First-principles data

Formula & Space group & Method & Result \\
\hline
Cs$_2$KPBr$_6$ & P2$_1$/c, monoclinic & r2SCAN+rVV10 & centre of gravity of the occupied Br 4p states with respect to the top of the valence band -1.66 eV \\
KBiZnSe$_3$ & P2$_1$/m, monoclinic & r2SCAN+rVV10 & centre of gravity of the occupied Zn 3d states with respect to the top of the valence band -6.42 eV; Se 4p orbital occupancy per atom 4.9; centre of gravity of the occupied Se 4p states with respect to the top of the valence band -1.85 eV \\
BiCu$_2$GaSe$_4$ & I$\bar{4}$2m, tetragonal & r2SCAN+rVV10 & centre of gravity of the occupied Ga 4s states with respect to the top of the valence band -8.04 eV; Ga 4p orbital occupancy per atom 1.8; Se 4p orbital occupancy per atom 4.6; centre of gravity of the occupied Se 4p states with respect to the top of the valence band -3.60 eV \\
AlTi4Te8 & F-43m & r2SCAN+rVV10 & centre of gravity of the occupied Te 5p states with respect to the top of the valence band -2.72 eV \\
TlH2SCl & Pmma & r2SCAN+rVV10 & centre of gravity of the occupied S 3p states with respect to the top of the valence band -3.24 eV; Cl 3p orbital occupancy per atom 5.5; centre of gravity of the occupied Cl 3p states with respect to the top of the valence band -1.90 eV \\
Ca$_6$CeTe$_8$ & Fm$\bar{3}$m, cubic & r2SCAN+rVV10 & centre of gravity of the occupied Te 5p states with respect to the top of the valence band -1.46 eV \\
KLiSb$_2$Se$_4$ & Cmcm, orthorhombic & r2SCAN+rVV10 & centre of gravity of the occupied Se 4p states with respect to the top of the valence band -2.60 eV \\
ordered GeI$_{1.5}$Br$_{0.5}$ & C2/m, monoclinic & r2SCAN+rVV10 & centre of gravity of the occupied Br 4p states with respect to the top of the valence band -2.65 eV \\
K$_2$PuBr$_5$ & Pnma, orthorhombic & r2SCAN+U & centre of gravity of the occupied Br 4p states with respect to the top of the valence band -1.83 eV \\
RbZnScCl$_6$ & P$\bar{3}$1c, trigonal & r2SCAN+rVV10 & centre of gravity of the occupied Cl 3p states with respect to the top of the valence band -1.30 eV \\
SrSnSeS & Pmm2, orthorhombic & r2SCAN+rVV10 & centre of gravity of the occupied S 3p states with respect to the top of the valence band -3.23 eV \\
Ba$_2$InTiSe$_5$ & Cmc2$_1$, orthorhombic & r2SCAN+rVV10 & centre of gravity of the occupied Ti 3d states with respect to the top of the valence band -1.89 eV; Se 4p orbital occupancy per atom 5.0; centre of gravity of the occupied Se 4p states with respect to the top of the valence band -2.77 eV \\